DFT results

r2SCAN run on Co solute at the (11-24)[1-100] STGB in hcp Ru, on Ru sites, solute coverage 3.1 atoms/nm² finished: shortest Co-Ru distance = 2.29 Å, Bader charge of the Co solute = 0.18 e, expansion normal to the boundary, relative to the clean one = -0.08 Å